r²SCAN gives C$_2$PSSc$_4$ [P$\bar{6}$m2] an interband contribution to ε$_2$ at 3 eV of 7.1 and an interband contribution to ε$_2$ at 5 eV of 8.0.